First-principles data

formula	symmetry	functional	remark	result
amorphous P0.7In0.3O2.2 on GaN	-	dielectric-dependent PBE0	a learned potential made the glass	computed gate dielectric bandgap 7.38 eV
tetragonal GeO2 (100) with a Pd (111) overlayer	-	r2SCAN+rVV10	-	shortest interfacial contact distance 2.17 Å; interface dipole Δ -0.828 eV
CuAl (10-1) with a TaNi3 (001) overlayer	-	r2SCAN+rVV10	-	work of interfacial separation 4.15 J m-2; shortest interfacial contact distance 2.26 Å; CPD 0.438 eV
monolayer GaTe stacked on monolayer PtSe2	-	r2SCAN+rVV10 with HSE06 band edges	-	barrier height for electrons going from PtSe2 to GaTe 0.510 eV
rhombohedral GeTe (11-20) with a Si2CN4 (100) overlayer	-	r2SCAN+rVV10	-	work of interfacial separation 0.629 J m-2; shortest interfacial contact distance 1.91 Å; interface dipole Δ 0.957 eV
PbTi3O7 (100) on top of TiO2 (101) [I4_1/amd]	-	r2SCAN+rVV10 with HSE06 band edges	-	barrier height for holes going from PbTi3O7 to TiO2 1.69 eV; barrier height for electrons going from TiO2 to PbTi3O7 1.39 eV
W/AlSb (001) metal-semiconductor junction	-	r2SCAN meta-GGA	-	interfacial energy 1.70 J m-2
BiPb	P-6m2, No. 187	r2SCAN meta-GGA	-	mass density 11.04 g/cc; formation energy ΔEcp relative to the most competing phases 94 meV atom⁻¹; atomization energy per atom 2.46 eV atom⁻¹; total DOS at the Fermi energy 0.53 per eV per atom
P63/mmc Ti(0001) on Fm-3m MgO(100), fit 2	-	r2SCAN+rVV10 with HSE06 band edges	this method failed a lab check: a barrier's change between two metals on one substrate	n-type Schottky barrier height 1.88 eV; p-type Schottky barrier height 4.81 eV
BaCu2O2 (112) with a SnSe2 (0001) overlayer	-	r2SCAN+rVV10	-	work of interfacial separation 0.586 J m-2; shortest interfacial contact distance 2.37 Å; interface dipole Δ 0.720 eV
Au(001) on LiNbO3(11−20) (lithium niobate structure)	-	r2SCAN+rVV10	-	film–substrate separation 2.14 Å
Pt (100) contact on SrHfO3 (010)	-	r2SCAN+rVV10 with HSE06 band edges	this method failed a lab check: a barrier's change between two metals on one substrate	n-type Schottky barrier height 3.23 eV; p-type Schottky barrier height 2.51 eV